Task: estimate the DFT-r2SCAN result for Co2 Ga3 La3 O12 (space group Ia-3d).
Answer: shear modulus μ 77 GPa and Young's modulus 200 GPa

Task: estimate the DFT-r2SCAN result for ramsdellite TiO2 (space group Pnma).
Answer: shear modulus μ 60 GPa and Young's modulus 147 GPa
When TiO2 (phase not stated) is measured, the Young's modulus is 276 GPa. When TiO2 (tetragonal) is measured, the shear modulus is 113 GPa (polycrystal, 293 K).

Q: What does r²SCAN+rVV10 give for Ge1 Li2 Mg1 Te4 (space group I-4)?
A: The shear modulus μ is 11 GPa and the Young's modulus is 28 GPa.

Q: What does r²SCAN+rVV10 give for Ga1 Na1 Te2 (space group I4/mcm)?
A: The shear modulus μ is 11 GPa and the Young's modulus is 28 GPa.

Q: What does DFT-r2SCAN give for W6OsPt (space group Pm-3)?
A: The shear modulus μ is 122 GPa and the Young's modulus is 326 GPa.

Task: estimate the DFT-r2SCAN result for B6 C6 Na5 (space group P-31m).
Answer: shear modulus μ 85 GPa and Young's modulus 209 GPa

Q: What does DFT-r2SCAN give for Mn1 S2 Zn1 (space group I-42d)?
A: The shear modulus μ is 25 GPa and the Young's modulus is 67 GPa.

Q: What does DFT-r2SCAN give for Hf3 N2 O3 (space group Cmcm)?
A: The shear modulus μ is 83 GPa and the Young's modulus is 218 GPa.

Task: estimate the DFT-r2SCAN result for B6 Ba1 (space group Pm-3m).
Answer: shear modulus μ 139 GPa and Young's modulus 319 GPa
Measurements on B6 Ba1 (Pm-3m) find a Young's modulus of 385 GPa (CaB6 type).

Q: What does DFT-r2SCAN give for SnWO4 (space group P21/c)?
A: The shear modulus μ is 116 GPa and the Young's modulus is 300 GPa.

Task: estimate the DFT-r2SCAN result for Ru3 Ti4 (space group I4/mmm).
Answer: shear modulus μ 104 GPa and Young's modulus 267 GPa

Q: What does DFT-r2SCAN give for Be3 O7 Si2 (space group P21)?
A: The shear modulus μ is 90 GPa and the Young's modulus is 215 GPa.